DFT results

[HSE06 on r2SCAN geometries] a-InZnO (In:Zn = 1:1), In atom (bonded to 5 O; to 6 O without the defect; 2.66 Å from the defect) at an O vacancy (charge +2; the missing O was bonded to 3 In and 1 Zn; nearest metals Zn at 1.8 Å, In at 2.5 Å, In at 2.7 Å, In at 2.7 Å and Zn at 3.0 Å) (remark: such values missed their lab check, which had only other elements; a learned potential made the glass; includes a lasting rearrangement of the glass): C_Q(¹¹⁵In) = -334 MHz
[DD-PBE0 + transition-state theory with r2SCAN prefactors] a-In-Si-O (In:Si = 5:1) containing an H_i defect, simulation cell of 155 atoms, sample ID 1 (remark: a learned potential made the glass; the activation energy is too high, to judge by measurements on In-Ga-Zn oxides): common logarithm of the defect's diffusion coefficient in cm² s⁻¹, charge state +1, 100 °C = -16.7, common logarithm of the defect's diffusion coefficient in cm² s⁻¹, charge state +1, 200 °C = -13.6, common logarithm of the defect's diffusion coefficient in cm² s⁻¹, charge state +1, 300 °C = -11.6, common logarithm of the defect's diffusion coefficient in cm² s⁻¹, charge state +1, 400 °C = -10.1
[HSE06] sapphire (Al₂O₃), Cl–Ge complex (ClO–GeAl), lowest-energy configuration for each charge state (remark: not checked against measurements): relaxation volume of the defect with charge 0 = 22.0 Å3, strain derivative of the formation energy in charge state 0 under tensile biaxial strain in the (001) plane = -637 meV/%, minimum ∂E_form/∂ε over orientations, uniaxial tension along [100] with lateral relaxation, charge state 0 = -246 meV/%, strain sensitivity of the defect formation energy under [100] uniaxial tensile stress, signed maximum over orientations (q = 0) = -192 meV/%
[r2SCAN-D4//ωB97X-D3(BJ)] the gas-phase ion-pair formation e⁻ + Zr(NMe2)3(O2CH) → Zr(NMe2)2(O2CH)⁺ + NMe2⁻ + e⁻ (remark: not checked against measurements): 0 K thermochemical threshold energy = 8.35 eV